DFT results

| Compound | Case | Theory | Remark | Result |
|---|---|---|---|---|
| NiCp(NO) adsorbed on Ni-terminated δ-Ni2Si(100) (axes b < a < c) precovered with 22.9 Ni per nm² | cell cross-section 1.05 nm^2 | RPBE//rev-vdW-DF2 | the same calculation in rev-vdW-DF2 missed its lab check on clean surfaces | adsorption energy ΔE_ads (exothermic negative) -1.83 eV |
| Cl adatom on C-precovered, Al-terminated Al₃Ta(110) (8.6 C/nm²) | cell cross-section 1.4 nm^2 | r2SCAN+rVV10//rev-vdW-DF2 | the same calculation in rev-vdW-DF2 missed its lab check on clean surfaces; the surface itself rearranges; the layer rearranges into a lower form than its reference; the layer has a lower arrangement that the search missed; may include a further rebuilding of the surface | adsorption energy ΔE_ads (exothermic negative) -5.10 eV |
| Al(N(CH₃)₂)3(ads) on Ni₂Al₃(10-11) (Al termination) | - | r2SCAN+rVV10//rev-vdW-DF2 | the same calculation in rev-vdW-DF2 missed its lab check | adsorption energy ΔE_ads (exothermic negative) -3.33 eV; formation energy (reference phases: Al(s), CH₄(g), NH₃(g), H₂(g)) 2.39 eV |
| iPrOH adsorbed on bare wurtzite ZnO(10-10) | 0.75 intact molecules per nm² | rev-vdW-DF2//r2SCAN+rVV10 | - | adsorbate binding energy E_b (more negative = stronger binding) -1.44 eV |
| chd adsorbed on Rh(111) precovered with 3.0 CH2CHCH2 per nm² | 1.01 nm² cell, chd: 1,3-cyclohexadiene | r2SCAN+rVV10//rev-vdW-DF2 | the same calculation in rev-vdW-DF2 missed its lab check on clean surfaces; the layer rearranges into a higher form than its reference, and a lower one may exist; the slab's lower magnetic state isn't used | adsorption energy ΔE_ads (exothermic negative) -1.69 eV; change in adsorption energy relative to the clean surface (positive = weaker binding) 1.12 eV |
| CHCCHCO adsorbed on RuAl(110) exposing both Al and Ru atoms | - | r2SCAN+rVV10//rev-vdW-DF2 | the same calculation in rev-vdW-DF2 missed its lab check; the slab's lower magnetic state isn't used | adsorption energy ΔE_ads (exothermic negative) -4.78 eV; formation energy (gas-phase references: CH₄, H₂O, H₂) 4.71 eV |
| CH₃/Ru(10-15) with 7.4 CH₃ nm⁻² preadsorbed | cell cross-section 1.35 nm^2 | optB88-vdW//rev-vdW-DF2 | the same calculation in rev-vdW-DF2 missed its lab check on clean surfaces | adsorption energy ΔE_ads (exothermic negative) -1.67 eV; change in adsorption energy relative to the clean surface (positive = weaker binding) 0.89 eV |
| Ti(OMe)4 adsorbed on bare monoclinic HfO2(-111) | 0.76 intact molecules per nm² | HSE06-D3//r2SCAN+rVV10 | not checked against measurements; counts from the monomer, though the vapour can be largely dimers | adsorbate binding energy E_b (more negative = stronger binding) -3.89 eV |
| MoBr4 adsorbed on Si-terminated tetragonal MoSi2(112) precovered with 19.4 Mo per nm² | 1.24 nm² cell | RPBE//rev-vdW-DF2 | the same calculation in rev-vdW-DF2 missed its lab check on clean surfaces; a bond is so stretched that an adsorbate may be little more than its pieces; an adsorbed state may be short-lived; it may split as it lands | adsorption energy ΔE_ads (exothermic negative) -5.95 eV |
| Si₂Cl₆* on Ni/Si-terminated NiSi(111) precovered with 2.6 PF₃/nm² | cell cross-section 1.16 nm^2 | r2SCAN+rVV10//rev-vdW-DF2 | the same calculation in rev-vdW-DF2 missed its lab check on clean surfaces | adsorption energy ΔE_ads (exothermic negative) -0.53 eV; change in adsorption energy relative to the clean surface (positive = weaker binding) 0.04 eV |
| IrH(CO)₄* on NH-precovered Ir(111), 5.8 NH nm⁻² | cell cross-section 1.03 nm^2 | optB88-vdW//rev-vdW-DF2 | the same calculation in rev-vdW-DF2 missed its lab check on clean surfaces; the layer rearranges into a higher form than its reference, and a lower one may exist; an adsorbed state may be short-lived | adsorption energy ΔE_ads (exothermic negative) -2.65 eV |
| SiH3(NMe2) adsorbed on Ge(111), with one H on each top Ge atom | coverage 0.80 per nm², intact | ωB97M-V//r2SCAN+rVV10 | not checked against measurements | adsorbate binding energy E_b (more negative = stronger binding) -0.34 eV |